Computed values

Q: What does PET-OMat-S (machine-learned potential) give for a substitutional Ga impurity at the Ge site (site 2 of 2) in monoclinic HfGe₃O₈ [C2/m] (1 out of 9)?
A: The substitution energy is 0.87 eV.

Task: estimate the MACE-MPA-0 (machine-learned potential) result for a substitutional Co impurity at the Mn site in tetragonal Al₂MnV [P4/mmm] (1 out of 8).
Answer: substitution energy -0.02 eV

Q: What does r2SCAN meta-GGA give for a substitutional Pb impurity at the In site (next to 2 Ca, 8 In and 2 Rh) in orthorhombic In₄RhCa [Pmma] (1 out of 16) (remark: doubtful)?
A: The substitution energy is 0.45 eV.

Task: estimate the DFT (PBEsol) result for a substitutional P impurity at the S site (site 3 of 3) in monoclinic Sc₈Se₃S₄ [C2/m] (1 out of 8).
Answer: substitution energy 0.65 eV

Q: What does SevenNet-l3i5 (machine-learned potential) give for Ir substituting for Pt in CoPtNi2 [P4mm] (1 in 8)?
A: The substitution energy is 0.21 eV.

Task: estimate the r2SCAN+rVV10 result for Au substituting for Ti (site 2 of 2) in D024 TiPd3 [P63/mmc] (1 in 12) (remark: doubtful).
Answer: substitution energy 1.59 eV

Q: What does r2SCAN+rVV10 give for a substitutional Cd impurity at the Ta site (site 2 of 2) in 6R-TaS₂ (1 out of 8)?
A: The substitution energy is 3.96 eV.

Q: What does SevenNet-l3i5 (machine-learned potential) give for Pb substituting for Sn (site 2 of 3) in Ca2AgZn3Sn4 [C222] (1 in 12)?
A: The substitution energy is 0.31 eV.

Task: estimate the BEEF-vdW result for Cu substituting for Fe in Nb2Fe3Co [P63/mmc] (1 in 18) (remark: doubtful: it includes the strain energy of another functional's geometry).
Answer: substitution energy 0.52 eV

Task: estimate the r2SCAN+rVV10 result for a substitutional Pb impurity at the Si site (next to 3 Ge and 1 Sn) in trigonal Sn₅Ge₄Si₃ [P3m1] (1 out of 9).
Answer: substitution energy -0.12 eV

Q: What does r2SCAN+SOC give for Sn substituting for Al (site 1 of 2) in Ga3Al4P7 [Imm2] (1 in 8)?
A: The substitution energy is 2.46 eV.

Task: estimate the GAM result for a substitutional Pt impurity at the Au site in hexagonal In₃Au₂Pd₃ [P6₃/mcm] (1 out of 8) (remark: doubtful: this method may have relaxed the cell to another structure than the given one).
Answer: substitution energy -1.08 eV